First-principles data

Formula & Case & Functional & Remark & Fermi level, counted upwards from the conduction band minimum, at which the ion takes two electrons and parts into a neutral O vacancy and a distant ion (charge +1) [eV] \\
\hline
fluorine substituting for oxygen in amorphous indium gallium zinc oxide (In:Ga:Zn = 5:1:3) & oxygen position formerly bound to one gallium (1.88 Å) and three indium atoms (2.16, 2.18, 2.23 Å) & HISS & a learned potential made the glass; not checked against measurements; one site in one model & 0.74 \\
F on O's site in amorphous Ga2O3 & at an O site originally bonded to Ga at 1.81 Å, Ga at 1.87 Å, Ga at 1.92 Å & DD-PBE0 & a learned potential made the glass; not checked against measurements; one site in one model & -0.56 \\
one Cl atom replacing one O atom in a-InGaZnO4 at a reduced density of 5.53 g/cm³ & O site, original bond lengths Zn–O 2.07 Å, In–O 2.09 Å, In–O 2.15 Å, Zn–O 2.17 Å & DD-PBE0 & a learned potential made the glass; not checked against measurements; one site in one model; includes a lasting rearrangement of the glass & -0.09 \\
Cl_O in amorphous In-Zn oxide (In:Zn = 2:1) & mean value over the sites & HSE06 hybrid DFT & a learned potential made the glass; not checked against measurements; the sites that gave a value needn't be typical; some of the neutral vacancies are shallow in r2SCAN, and may ionise in a larger cell & 0.85 \\
Cl on O's site in amorphous In-Ga-Zn oxide (In:Ga:Zn = 3:1:1) & at an O site originally bonded to In at 2.10 Å, In at 2.18 Å, In at 2.23 Å, In at 2.40 Å & r2SCAN meta-GGA & a learned potential made the glass; not checked against measurements; one site in one model; includes a lasting rearrangement of the glass & 1.61 \\
fluorine substituting for oxygen in amorphous indium gallium zinc oxide (In:Ga:Zn = 3:2:1) & O site originally coordinated by Zn (2.01 Å) and two In (2.04 and 2.10 Å) & HSE06 (relaxed in HSE06) & a learned potential made the glass; not checked against measurements; one site in one model & 0.55 \\
F on O's site in amorphous In-Ga oxide (In:Ga = 1:2) & at an O site originally bonded to Ga at 1.84 Å, Ga at 1.88 Å, In at 2.17 Å & HSE06 hybrid DFT & a learned potential made the glass; not checked against measurements; one site in one model & 0.44 \\
fluorine substituting for oxygen in amorphous indium gallium zinc oxide (In:Ga:Zn = 1:1:4) & O site originally coordinated by four Zn atoms at 1.99, 2.03, 2.04 and 2.09 Å & DD-PBE0 & a learned potential made the glass; not checked against measurements; one site in one model & 0.45 \\
chlorine substituting for oxygen in amorphous indium gallium zinc oxide (In:Ga:Zn = 1:1:2) & fourfold O site in the pristine host, with Ga at 1.90 Å, Zn at 2.08 and 2.25 Å, and In at 2.09 Å & HISS & a learned potential made the glass; not checked against measurements; one site in one model; a lower form exists; includes a lasting rearrangement of the glass & -0.39 \\
fluorine substituting for oxygen in amorphous indium gallium zinc oxide (In:Ga:Zn = 1:4:1) & O site originally coordinated by three Ga at 1.82, 2.03 and 2.18 Å and one In at 2.34 Å & HISS & a learned potential made the glass; not checked against measurements; one site in one model & -0.14 \\
F on O's site in amorphous Ga-Zn oxide (Ga:Zn = 2:1) & at an O site originally bonded to Ga at 1.81 Å, Ga at 1.88 Å, Zn at 1.99 Å & DD-PBE0 & a learned potential made the glass; not checked against measurements; one site in one model; includes a lasting rearrangement of the glass & -0.54 \\
F_O in amorphous In-Zn oxide (In:Zn = 1:1) & at an O position whose bonds measured 1.87 and 1.95 Å to Zn and 2.03 Å to In before the defect was introduced & r2SCAN meta-GGA & a learned potential made the glass; not checked against measurements; one site in one model & 0.45 \\
F_O in amorphous In-Ga oxide (In:Ga = 3:1) & at an O site with original In–O bond lengths of 2.14, 2.19 and 2.28 Å & HSE06 hybrid DFT & a learned potential made the glass; not checked against measurements; one site in one model & 0.97 \\
F on O's site in amorphous Ga-Zn oxide (Ga:Zn = 1:5) & at an O site originally bonded to Ga at 1.80 Å, Ga at 1.82 Å, Zn at 1.96 Å & HSE06 (relaxed in HSE06) & a learned potential made the glass; not checked against measurements; one site in one model; includes a lasting rearrangement of the glass & 0.38 \\
F on O's site in amorphous Ga-Zn oxide (Ga:Zn = 1:1) & at an O site originally bonded to Ga at 1.83 Å, Ga at 1.84 Å, Zn at 1.98 Å & r2SCAN meta-GGA & a learned potential made the glass; not checked against measurements; one site in one model; includes a lasting rearrangement of the glass & 0.20 \\
F_O in amorphous Ga-Zn oxide (Ga:Zn = 5:1) & at an O site with original Ga–O bond lengths of 1.83, 1.86 and 1.93 Å & HSE06 hybrid DFT & a learned potential made the glass; not checked against measurements; one site in one model & -0.08 \\